DFT results

Q: What does r²SCAN give for a neutral Ta vacancy (next to 5 Ta and 3 W) in Ta3W2Mo (Pm) (36-atom cell)?
A: The mean radial shift ⟨Δr⟩ of the defect's first neighbours (negative if inward) is -0.083 Å and the largest atomic shift in the host crystal is 0.141 Å.

Q: What does r²SCAN give for a neutral Ni vacancy in MnFe5CoNi (Immm) (32-atom cell)?
A: The mean radial shift ⟨Δr⟩ of the defect's first neighbours (negative if inward) is -0.121 Å and the largest atomic shift in the host crystal is 0.121 Å.

Q: What does r²SCAN give for neutral antisite Si on the Ge sublattice (SiGe) in monoclinic Si4C3Ge (#6) (32-atom supercell)?
A: The mean radial shift ⟨Δr⟩ of the defect's first neighbours (negative if inward) is -0.024 Å and the largest atomic shift in the host crystal is 0.027 Å.

Q: What does r²SCAN give for a neutral Ti-on-Ni antisite in Hf2TiNi4Ge4 (Immm) (33-atom cell)?
A: The mean radial shift ⟨Δr⟩ of the defect's first neighbours (negative if inward) is 0.050 Å and the largest atomic shift in the host crystal is 0.183 Å.